Computed values

InAlO3 (R32, No. 155) by LDA (remark: doubtful) -> harmonic average of the effective mass of holes over crystal directions 1.676 mₑ
ScLuTa2O8 (P2, No. 3) by PBE -> average Sc-site bond length (6 nearest neighbors) 2.152 Å
WMo3O12 (Pm), -1.2% biaxial strain in the (001) plane by rVV10 -> elastic strain energy 2.954 meV atom⁻¹, mean in-plane stress σ_∥ (positive = tensile) -3.084 GPa
ordered Ga0.75Al0.25P (Cm, No. 8), -1% isotropic strain within the (010) plane by MS2 (remark: doubtful: the k-points may have missed a band edge, or a crossing of bands) -> electron effective mass 0.38 mₑ
ordered Nb0.5Ta0.5TiSi2 (Pmmm, No. 47), pressurized to 16 GPa by PBE -> D(E) averaged from about 0.2 eV below to about 0.2 eV above E_F 0.510 states/eV per atom
MgPbS2 (Pmmn) by LDA -> cell volume per atom 21.5 Å3/atom
MgCdZnO3 (Cm, No. 8), +1% isotropic strain within the (001) plane by PBEsol -> electron effective mass 0.17 mₑ
Nb3TiO8 (C2/m, No. 12) by LDA -> D(E) averaged from about 0.4 eV below to about 0.4 eV above E_F 0.550 states/eV per atom